clean (101) face of TiO$_2$ in the anatase structure, C atom (bonded to 3 H and Al; C-Al 1.97 Å) of intact adsorbed AlMe2Cl, surface coverage 0.86 nm⁻² by r²SCAN on r²SCAN+rVV10 geometries -> Bader charge of C (ground state) -0.69 e, Bader charge of C (with the core hole, counting its charge) -1.37 e, adsorbate's gain of Bader electrons with the core hole (which overstates the charge transfer) 0.13
MgSiO$_3$ in the amorphous state, one Ne atom, lowest-energy solute site in one amorphous cell, centred 2.33 Å from the nearest atom of the solute-free host, minimum solute–host separation r(Ne–O) = 2.54 Å by r²SCAN on r²SCAN+rVV10 geometries (remark: not checked against measurements; a learned potential made the glass) -> solution energy (from the free gas, negative if bound) 0.21 eV
V_O near the a-SiO$_2$/β-Ga$_2$O$_3$($\bar{2}$01) interface, 1.2 Å into the β-Ga2O3 from interface 2, total charge +1, reaction: H in the O vacancy → the vacancy + H on a nearby anion by HSE06 + transition-state theory with a kT/h prefactor (remark: one path at one site in one model; not checked against measurements) -> log10 of the zero-point-corrected forward rate per second (at 125 °C) -12.5, log10 of the zero-point-corrected forward rate per second (at 400 °C) -1.9, log10 of the zero-point-corrected reverse rate per second (at 125 °C) 7.3, log10 of the zero-point-corrected reverse rate per second (at 400 °C) 9.9
one Pd atom filling a single Ti vacancy 4.0 Å beneath the Al-terminated (110) facet of Al$_3$Ti by RPBE on rescaled rev-vdW-DF2 geometries (remark: the same calculation in rev-vdW-DF2 missed its lab check on pure metals) -> substitution energy (Pd taken from solid Pd, Ti returned to solid Ti) -0.11 eV
4H-silicon carbide, Ga–vacancy complex ($\mathrm{Ga_{Si}}$–$\mathrm{V_{C}}$), 4H polytype, charge -1, on the C site with 4 Si at 1.89 Å and the Si site with 4 C at 1.89 to 1.90 Å, atom: Si with 3 C at 1.88 to 1.97 Å, 1.9 Å from the defect by r²SCAN ΔSCF (remark: such values missed their lab check; the frozen core may make Si's shifts 10 to 20% too large) -> core-level Si 2p binding-energy shift (relative to the same site in the perfect crystal) -1.28 eV, core-level Si 2p binding-energy shift (relative to the mean over Si's sites in the perfect crystal) -1.26 eV, initial-state part of the Si 2p shift (relative to the same site in the perfect crystal) -0.66 eV, final-state (screening) part of the Si 2p shift (relative to the same site in the perfect crystal) -0.62 eV
hydrogen-passivated Si$_{0.5}$Ge$_{0.5}$(100)-2×1 surface with a single H bonded to every dimer atom, etch step (*Ge)(*Si)(*SiH)Ge(OH) + H2O(g) → (*Ge)(*SiH)Ge(OH)2 + *SiH (H2O breaking the Ge-Si back bond), initial Ge coordination: O 1.81, Si 2.40, Si 2.48, Ge 2.45 Å, 2.40 Å bond broken, cell area 1.22 nm² by transition-state theory on rev-vdW-DF2//r²SCAN+rVV10 (remark: r2SCAN+rVV10 missed its lab check on barriers; one random arrangement of the alloy) -> log10 of the rate of crossing the barrier in s⁻¹ (from the gas at 1 Torr, per free site, 25 °C) -18.7, log10 of the rate of crossing the barrier in s⁻¹ (from the gas at 1 Torr, per free site, 250 °C) -9.9, log10 of the rate of crossing the barrier in s⁻¹ (from the gas at 1 Torr, per free site, 600 °C) -5.1, log10 of the rate constant of crossing the barrier in s⁻¹ (from the adsorbed state, 25 °C) -15.9, log10 of the rate constant of crossing the barrier in s⁻¹ (from the adsorbed state, 250 °C) -4.3, log10 of the rate constant of crossing the barrier in s⁻¹ (from the adsorbed state, 600 °C) 1.8
gas-phase ion-pair formation e⁻ + GaMe3(SMe2) → GaMe2(SMe2)⁺ + CH3⁻ + e⁻ by CCSD(T)//ωB97X-D3(BJ) (remark: not checked against measurements) -> thermochemical threshold energy at 0 K 8.21 eV
cubic indium aluminum arsenide (InAl$_3$As$_4$) in P$\bar{4}$3m, Cu replacing In, chemically ordered alloy by DD-RSH-CAM (remark: may be too deep; less sure for a partly filled d or f shell; this method missed its lab check) -> transition level above valence band (0/-1) 0.25 eV, transition level below conduction band (0/-1) 2.00 eV, transition level above valence band (-1/-2) 1.47 eV, transition level below conduction band (-1/-2) 0.79 eV
Ni2Si in Pnma, S trapped at a vacancy of Si, S next to 9 Ni by DFT (r2SCAN) -> vibrational energy ħω of S in the fixed host (lowest of three modes) 29 meV, vibrational energy ħω of S in the fixed host (middle of three modes) 35 meV, vibrational energy ħω of S in the fixed host (highest of three modes) 38 meV
diffusion of the Si vacancy along the (112)[1-10] symmetric tilt grain boundary in C11b MoSi2 by DFT (r2SCAN) (remark: not checked against measurements) -> segregation energy from the same defect in bulk MoSi2 (negative if bound) -1.46 eV
InGaZnO$_4$ in the amorphous state, reaction In-O + H2S → In-SH + H-O of one molecule with one In-O bond, activated complex, typical 2.19 Å In–O bond, attacked In bonded to 6 O, the O that leaves bonded to 4 In at 108°, 112° and 139° to the bond by r²SCAN+rVV10 (remark: a learned potential made the glass; other bonds change too; the attacked bond doesn't fully break) -> Bader charge of the attacked In 1.95 e, Bader charge of the leaving O -1.26 e, Bader charge of the molecule's S -0.13 e, Bader charge of the transferred H 0.13 e
W interstitial in a-Si$_3$N$_4$, charge +3, Fermi level at the gap centre, ⟨lowest-energy site⟩ averaged over the simulation cells by r²SCAN+rVV10 on r²SCAN geometries (remark: not checked against measurements; a learned potential made the glass; the guest binds to a flaw of the glass in some cells; the glass settled further in some cells) -> solution energy (against bulk W) 5.08 eV, solution energy (against a free W atom) -3.28 eV
single Ag atom adsorbed on V(110) by transition-state theory on PBEsol (remark: the same calculation in r2SCAN+rVV10 missed its lab check on barriers) -> rate per path of hopping in the easiest direction (25 °C) 7.7e+08 s⁻¹, rate per path of hopping in the easiest direction (100 °C) 3.4e+09 s⁻¹, rate per path of hopping in the easiest direction (250 °C) 1.8e+10 s⁻¹, rate per path of hopping in the easiest direction (400 °C) 4.6e+10 s⁻¹
tetragonal Hf$_{0.5}$Zr$_{0.5}$O$_2$ (P42/nmc) doped with carbon on 1.56% of the anion sites, charge-balanced by oxygen vacancies on 1.56% of the O sites, no applied stress, one SQS realization with cell contents Hf$_{16}$Zr$_{16}$CO$_{62}$ by r²SCAN+rVV10 -> effective coordination number of Hf 6.5, mean bond length of Hf 2.134 Å, effective coordination number of Zr 6.7, mean bond length of Zr 2.159 Å, effective coordination number of O 3.3, mean bond length of O 2.146 Å
B interstitial inside the layer of free-standing monolayer 1T-SnS$_2$ by rev-vdW-DF2 (remark: depends on the cell's size; a carrier spreads over the cell; such values missed their lab check) -> transition level above valence band (+1/0) 1.06 eV, transition level below conduction band (+1/0) 0.43 eV, transition level relative to the vacuum level (+1/0) -5.89 eV
tetragonal SrTiO$_3$(001) with a SrO top layer, initially bare, after 14.9 HF per nm² are adsorbed, removal of one surface atom as SrF2(g), periodic surface cell, 1.21 nm² in area by HSE06//r²SCAN+rVV10 (remark: not checked against measurements; a rebuilt layer, which a real surface needn't reach; an upper bound) -> removal energy (at the easiest site found, with any ligands taken from the surface) 3.90 eV
(111)-oriented germanium in which every top surface atom carries one H atom, etch step (*Ge)2Ge(OH)2 + H2O(g) + NH3(g) → (*Ge)Ge(OH)3 + *GeH + NH3(g) (H2O breaking the Ge-Ge back bond, with NH3 as the proton's relay; once the site has reacted with 1 H2O), simulation box with 1.25 nm² in-plane area by HSE06-D3(BJ)//r²SCAN+rVV10 (remark: not checked against measurements) -> co-adsorption energy of both molecules before reaction (negative if bound) -0.96 eV, reaction energy (from the separated reactants to the separated products) 0.31 eV, reaction energy (from the separated reactants to the adsorbed products, before desorption) 0.10 eV, desorption energy of the gaseous product 0.21 eV
amorphous In-Zn oxide (In:Zn = 2:1), O atom (bonded to 4 In; 3.51 Å from the defect) at interstitial H (charge +1; as a hydroxyl; nearest metals Zn at 2.4 Å, In at 2.6 Å, Zn at 2.8 Å, In at 2.9 Å and In at 2.9 Å) by DFT (r2SCAN) (remark: not checked against measurements; a learned potential made the glass; without the cell's charged background, about 0.2 eV higher per unit of positive charge; with the core hole its sign may differ) -> initial-state O 1s binding-energy shift (relative to its element's mean in the defect-free film) -0.25 eV, initial-state O 1s binding-energy shift (relative to the same atom without the defect) 0.12 eV
amorphous oxide with a metal composition of In:Ga:Zn = 1:2:1, O atom (bonded to 1 In, 1 Ga and 1 Zn; 2.71 Å from the defect) at interstitial H (charge -1; as H on metal; nearest metals Ga at 1.6 Å, Zn at 2.1 Å, In at 2.8 Å, Zn at 3.0 Å and Zn at 3.2 Å) by DFT (r2SCAN) (remark: not checked against measurements; a learned potential made the glass; usually not the lowest form at this charge; without the cell's charged background, about 0.2 eV higher per unit of positive charge; with the core hole its sign may differ) -> initial-state O 1s binding-energy shift (relative to its element's mean in the defect-free film) -0.37 eV, initial-state O 1s binding-energy shift (relative to the same atom without the defect) -0.07 eV
wurtzite ZnO in P63mc, Ga on Zn's site next to a vacancy of O, net spin 0 μB at charge +3 and 1 μB at charge +2, in a metastable form at charge +3 by hybrid DFT (HSE06) (remark: one charge is never the lowest (negative U); the pair isn't bound at some charges; from an extrapolated curve; such barriers missed their lab check, and real ones can be far lower) -> classical capture barrier from the configuration-coordinate curves (electron capture at charge +3) 0.02 eV, Marcus capture barrier (electron capture at charge +3) 0.01 eV, Marcus capture barrier (hole capture at charge +2) 0.00 eV
an O vacancy near the interface of SiO2 on Si(001) (model 3), 5.7 Å into the amorphous SiO2 from interface 1, total charge 0, reaction: Si-Si + H2O → Si-OH + H-Si by HISS + transition-state theory with a kT/h prefactor (remark: one path at one site in one model; not checked against measurements) -> log10 of the zero-point-corrected forward rate per second (at 125 °C) -0.6, log10 of the zero-point-corrected forward rate per second (at 400 °C) 5.2, log10 of the zero-point-corrected reverse rate per second (at 125 °C) -30.0, log10 of the zero-point-corrected reverse rate per second (at 400 °C) -12.2
gaseous Ge(OMe)4, name: tetramethoxygermane by binary-encounter-Bethe (BEB) theory on G0W0 levels//ωB97X-D3(BJ) (remark: not checked against measurements) -> total electron-impact ionization cross section at 100 eV 21.7 Å², total electron-impact ionization cross section at 200 eV 17.8 Å², total electron-impact ionization cross section at 500 eV 10.7 Å², total electron-impact ionization cross section at 1000 eV 6.56 Å²
amorphous Ga-Zn-O with Ga:Zn = 1:1, O atom (bonded to 2 Ga and 1 Zn at 1.84 to 1.99 Å) (the lower in coupling of 2 such), quenched, defect-free, sample ID 6 by HSE06 on r²SCAN geometries (remark: such values missed their lab check; a learned potential made the glass) -> quadrupole coupling C_Q of ¹⁷O 5.28 MHz
Ru(0001), with a quarter layer of O in hcp hollows (2×2), gain peak (mostly the umbrella of CH3 bonded to Pt; the higher in wavenumber of 2 such) in the infrared difference spectrum (after less before, reacting groups only, field normal to the surface, 20 cm-1 line width) of the step Pt(MeCp)Me3 → C9H15Pt* + H* (Pt(MeCp)Me3 dissociates at a C-H bond of the ring's methyl), computational cell 1.0 nm² in area by r²SCAN+rVV10 (remark: such values missed their lab check in r2SCAN+rVV10; the product may have lower forms) -> harmonic wavenumber 1277 cm-1